Computed values

compound	space group	system	theory	remark	result
AgGa5	I4/mcm	-	GGA-PBEsol	-	D(E) averaged from about 0.4 eV below to about 0.4 eV above EF 0.326 states/eV per atom
orthorhombic ZrPtGe	No. 62	(001)-plane biaxial strain: +1%, cell clamped out of plane	TASK	-	D(E) averaged from about 0.4 eV below to about 0.4 eV above EF 0.201 states/eV per atom
monoclinic CuGaO2	No. 5	C2 ordering	r2SCAN-L	doubtful: the average over energy may be far from the value at the Fermi level itself, and can even change the other way	D(E) averaged from about 0.4 eV below to about 0.4 eV above EF 0.321 states/eV per atom
Pt2Ni	Immm	spins ferromagnetic	GGA-PBEsol	-	D(E) averaged from about 0.4 eV below to about 0.4 eV above EF 1.544 states/eV per atom; spin polarisation in the vicinity of the Fermi level -24.26 %; max. atomic spin moment ms 0.665 Bohr magnetons
cubic Ag9NTe3	No. 221	-	BEEF-vdW	-	D(E) averaged from about 0.4 eV below to about 0.4 eV above EF 0.245 states/eV per atom; modulus of rigidity (Hill average) 8.25 GPa; VRH-averaged elastic modulus E 23.52 GPa; elastic stiffness constant C11 58.70 GPa; elastic stiffness constant C12 50.16 GPa; elastic stiffness constant C44 12.79 GPa
tetragonal CaTaNbFe3	No. 139	at the lattice parameters of CaTaNbRu3	GGA-PBEsol	doubtful	D(E) averaged from about 0.4 eV below to about 0.4 eV above EF 1.165 states/eV per atom; spin polarisation in the vicinity of the Fermi level -2.85 %; max. atomic spin moment ms 0.905 Bohr magnetons
tetragonal MgZrRuRh	No. 111	-	r²SCAN	-	D(E) averaged from about 0.4 eV below to about 0.4 eV above EF 0.485 states/eV per atom; modulus of rigidity (Hill average) 73.68 GPa; VRH-averaged elastic modulus E 191.6 GPa; elastic stiffness constant C11 272.0 GPa; elastic stiffness constant C12 110.2 GPa; elastic stiffness constant C13 101.8 GPa
trigonal Pb3Nb2TiO9	No. 164	-	r2SCAN+rVV10	-	D(E) averaged from about 0.4 eV below to about 0.4 eV above EF 0.304 states/eV per atom
monoclinic HfSnPt2S8	No. 10	(001) in-plane biaxial strain of -1%	rVV10	-	D(E) averaged from about 0.4 eV below to about 0.4 eV above EF 0.207 states/eV per atom; energy relative to the unstrained structure 2.265 meV/atom; average in-plane stress (tensile positive) -1.658 GPa
MnPt7	I4/mmm	-	r²SCAN	-	D(E) averaged from about 0.4 eV below to about 0.4 eV above EF 1.033 states/eV per atom; max. atomic spin moment ms 4.138 Bohr magnetons
tetragonal Hf8NiCo3	No. 123	-	r²SCAN	-	D(E) averaged from about 0.4 eV below to about 0.4 eV above EF 0.826 states/eV per atom; spin polarisation in the vicinity of the Fermi level -7.73 %; max. atomic spin moment ms 1.515 Bohr magnetons
tetragonal Hf3Ru2Ni	No. 139	I4/mmm configuration, 56% heteroatomic pairs	HSE	-	D(E) averaged from about 0.4 eV below to about 0.4 eV above EF 0.429 states/eV per atom
trigonal Ti2CN	No. 156	-	TPSS	-	D(E) averaged from about 0.4 eV below to about 0.4 eV above EF 0.356 states/eV per atom
trigonal NaBa3Ta2O9	No. 164	-	GGA-PBEsol	-	D(E) averaged from about 0.4 eV below to about 0.4 eV above EF 0.651 states/eV per atom
trigonal W3Si5C8	No. 156	-	r²SCAN	-	D(E) averaged from about 0.4 eV below to about 0.4 eV above EF 0.340 states/eV per atom
tetragonal V4MnMo3	No. 123	P4/mmm configuration, 50% heteroatomic pairs	GGA-PBEsol	-	D(E) averaged from about 0.4 eV below to about 0.4 eV above EF 0.692 states/eV per atom; energy relative to the Im-3m ordering -2.646 meV/atom